Computed values

| formula | symmetry | functional | result |
|---|---|---|---|
| NiCu2Au | P4/mmm | DFT (r2SCAN) | ε$_{2}$ at 3 eV excluding the intraband (Drude) term 8.5; ε$_{2}$ at 5 eV excluding the intraband (Drude) term 6.0 |
| CaSr$_{2}$AsN | Imma | DFT (r2SCAN) | r²SCAN energy gap without spin-orbit interaction 0.73 eV |
| Ni$_{9}$ZrMg$_{2}$ | R$\bar{3}$m | DFT (r2SCAN) | average Bader volume of Mg 5.6 Å^3; average Bader volume of Zr 13.7 Å^3; average Bader volume of Ni 14.0 Å^3 |
| Ag$_{3}$BrF$_{5}$ | C2/m | DFT (r2SCAN) | silver 4d occupation number per atom 9.4; Ag 4d-band center vs. E$_{F}$ (occupied states) -2.92 eV; bromine 4p occupation number per atom 5.2; Br 4p-band center vs. E$_{F}$ (occupied states) -2.69 eV; fluorine 2p occupation number per atom 5.6; F 2p-band center vs. E$_{F}$ (occupied states) -3.59 eV |
| Al$_{2}$VO$_{7}$H$_{3}$ | C2/m | r²SCAN + SOC | energy separation of the spin-split valence bands 0.00 meV; spin-splitting parameter α of the valence band 0.00 eV Å; SOC-induced conduction-band spin splitting 0.00 meV; conduction-band spin-splitting coefficient α 0.00 eV Å |
| TiKCsS$_{3}$ | C2/c | r²SCAN+rVV10 | average Bader volume of Cs 38.3 Å^3; average Bader volume of K 21.2 Å^3; average Bader volume of Ti 9.7 Å^3; average Bader volume of S 34.2 Å^3 |
| HgLa$_{5}$Te$_{4}$ | I4/m | r²SCAN+rVV10 | plasma frequency 2.11 eV; √⟨v_F²⟩ 3.44 ×10⁵ m/s; ρ$_{0λ}$ product 40.9 ×10⁻¹⁶ Ω m²; ω$_{p}$,min 2.08 eV; maximum Drude plasma frequency 2.13 eV; ρ$_{0λ}$ along the best axis 39.9 ×10⁻¹⁶ Ω m² |
| Sc2Ru4GaAl | P4/mmm | DFT (r2SCAN) | closest Ru–Al contact distance 2.67 Å; closest Sc–Ru contact distance 2.67 Å; closest Ru–Ga contact distance 2.68 Å |